DFT-r2SCAN run on Bi2GaHf3Zr3 (#189), (11-20) plane strained biaxially by +1.5% finished: volume = 22.7 Å³/atom
PET-OMat-S (machine-learned potential) run on Al4NPAs2 (P3m1), at 2 GPa finished: volume = 18.9 Å³/atom
PET-OMat-S (machine-learned potential) run on L12 Ir3Sc finished: volume = 15.4 Å³/atom
SevenNet-0 (machine-learned potential) run on Hg2Te3Zn (#71) finished: volume = 27.6 Å³/atom